Calculated properties

| crystal | system | functional | remark | result |
|---|---|---|---|---|
| amorphous InZnO_x (In/Zn = 1/3) | nearest metal to an H on metal at an O vacancy holding one H (charge -1; with two electrons trapped on metals) | LAK on r2SCAN geometries | such values missed their lab check; a learned potential made the glass; most sites may ionize in a larger cell; some sites aren't minima in HSE06; some sites include a lasting rearrangement of the glass; most sites are probably less stable than at charge +1 | size of the quadrupole coupling C_Q of ⁶⁷Zn (mean over 23 sites where that is Zn) 21.1 MHz; size of the quadrupole coupling C_Q of ⁶⁷Zn (lowest of 23 sites where that is Zn) 11.6 MHz; size of the quadrupole coupling C_Q of ⁶⁷Zn (highest of 23 sites where that is Zn) 34.7 MHz; scatter (1σ) of the size of the quadrupole coupling C_Q of ⁶⁷Zn (over 23 sites where that is Zn) 6.0 MHz |
| reduced-density amorphous InGaZnO4 (ρ = 4.75 g cm⁻³) | metal with a share of the trapped electrons at interstitial H (charge -1; with two electrons trapped on metals) | HSE06 on r2SCAN geometries | such values missed their lab check; a learned potential made the glass; some sites may ionize in a larger cell; some sites aren't minima in HSE06; some sites include a lasting rearrangement of the glass; most sites are probably less stable than at charge +1 | size of the quadrupole coupling C_Q of ⁶⁷Zn (mean over 8 sites where that is Zn) 28.7 MHz; size of the quadrupole coupling C_Q of ⁶⁷Zn (lowest of 8 sites where that is Zn) 17.4 MHz; size of the quadrupole coupling C_Q of ⁶⁷Zn (highest of 8 sites where that is Zn) 43.1 MHz; scatter (1σ) of the size of the quadrupole coupling C_Q of ⁶⁷Zn (over 8 sites where that is Zn) 9.2 MHz |
| amorphous InZnO_x (In/Zn = 2/1) | metal with a share of the trapped electrons at an O vacancy holding one H (charge -1; with two electrons trapped on metals) | r²SCAN | such values missed their lab check; a learned potential made the glass; most sites may ionize in a larger cell; some sites aren't minima in HSE06; some sites include a lasting rearrangement of the glass; most sites are probably less stable than at charge +1 | size of the quadrupole coupling C_Q of ⁶⁷Zn (mean over 5 sites where that is Zn) 20.3 MHz; size of the quadrupole coupling C_Q of ⁶⁷Zn (lowest of 5 sites where that is Zn) 10.8 MHz; size of the quadrupole coupling C_Q of ⁶⁷Zn (highest of 5 sites where that is Zn) 29.0 MHz; scatter (1σ) of the size of the quadrupole coupling C_Q of ⁶⁷Zn (over 5 sites where that is Zn) 8.2 MHz |
| amorphous GaZnO_x (Ga/Zn = 1/5) | nearest metal to an H on metal at an O vacancy holding two H (charge 0) | LAK on r2SCAN geometries | such values missed their lab check; a learned potential made the glass; most sites include a lasting rearrangement of the glass | size of the quadrupole coupling C_Q of ⁶⁷Zn (mean over 10 sites where that is Zn) 22.4 MHz; size of the quadrupole coupling C_Q of ⁶⁷Zn (lowest of 10 sites where that is Zn) 14.9 MHz; size of the quadrupole coupling C_Q of ⁶⁷Zn (highest of 10 sites where that is Zn) 45.8 MHz; scatter (1σ) of the size of the quadrupole coupling C_Q of ⁶⁷Zn (over 10 sites where that is Zn) 11.1 MHz; size of the quadrupole coupling C_Q of ⁷¹Ga (mean over 6 sites where that is Ga) 13.8 MHz; size of the quadrupole coupling C_Q of ⁷¹Ga (lowest of 6 sites where that is Ga) 6.5 MHz |